## Cr7IrTa8O32 (P-1, no. 2)
r2SCAN+U results
calculated density: 8.07 g/cm^3
decomposition energy ΔEd (compound minus competing phases): 36 meV per atom